Ge on Si's site with added H near the interface of nitrided SiO2 on the polar faces of 4H-SiC, 3.2 Å deep on the 4H-SiC side of interface 1, nitrided SiO2/Si-face 4H-SiC(0001) | DFT-r2SCAN (remark: one site in one model; a metastable level in HSE06; the same calculation in HSE06 missed its lab check) | E(+1/0) − E_V in terms of the 4H-SiC valence band edge: 1.73 eV | E(0/-1) − E_V in terms of the 4H-SiC valence band edge: 1.58 eV